Simulation summary

TiSiN2O (space group P21) was studied in r2SCAN+D3(BJ)-ATM, where its heat of formation equals -1.90 eV per atom. In experiments on BaS (Fm-3m), the formation enthalpy is -463.6 kJ/mol, or -2.402 eV/atom (298.15 K, solution calorimetry and equilibria). rock-salt barium sulfide (space group No. 225) was studied in PET-OMat-S (machine-learned potential), where its heat of formation equals -2.09 eV per atom. Within GGA-PBEsol, Li2AgP (space group No. 194) is found to have a heat of formation of -0.50 eV per atom. Within GGA-PBE, CuAlTe2 (copper aluminum ditelluride) (space group No. 166) is found to have a heat of formation of -0.15 eV per atom.